First-principles data

O vacancy near the interface of SiO₂ on Si-strained Si₀.₅Ge₀.₅(001), 0.9 Å into the Si0.5Ge0.5 from interface 1, total charge 0, reaction: Si-Si + H2O → Si-OH + H-Si by r2SCAN + harmonic transition-state theory (remark: one path at one site in one model; the bonds that change differ from those named; the reactants have a lower arrangement; only H's modes are counted, with one too many at the saddle; no tunnelling; not checked against measurements) -> kf,H/kf,D at 125 °C 1.6, kf,H/kf,D at 400 °C 1.3
a regular Al-O bond near the interface of Al2O3 on Ge(001), 0.9 Å into the amorphous Al2O3 from interface 1, the upper (001) face of Ge against Al2O3, total charge 0, reaction: Al-O + HF → Al-F + H-O by r2SCAN + harmonic transition-state theory (remark: one path at one site in one model; a route with other bond changes is lower; only H's modes are counted, with one too many at the saddle; no tunnelling; not checked against measurements) -> kf,H/kf,D at 125 °C 1.7, kf,H/kf,D at 400 °C 1.4
Si dangling bond with one O and two C back-bonds close to the interface between a SiO₂ overlayer and 3C-SiC(001), 0.8 Å into the 3C-SiC from interface 1, total charge 0, reaction: Si• + H2 → Si-H + H by r2SCAN + harmonic transition-state theory (remark: one path at one site in one model; the reactants have a lower arrangement; only H's modes are counted; no tunnelling; the same calculation in HSE06 missed its lab check) -> kf,H/kf,D at 125 °C 4.3, kf,H/kf,D at 400 °C 2.7
trivalent Si center back-bonded to two N atoms and one O atom near the Si(001)/Si₄O₅N₂ interface, 1.9 Å into the amorphous Si4O5N2 from interface 1, total charge 0, reaction: Si-Cl + H2O → Si-OH + HCl by r2SCAN + harmonic transition-state theory (remark: one path at one site in one model; more than one step, with one saddle converged; only H's modes are counted, with one too many at the saddle; no tunnelling; not checked against measurements) -> kf,H/kf,D at 125 °C 1.0, kf,H/kf,D at 400 °C 1.0, hydrogen-to-deuterium isotope effect on the backward reaction rate at 125 °C 0.4, hydrogen-to-deuterium isotope effect on the backward reaction rate at 400 °C 0.6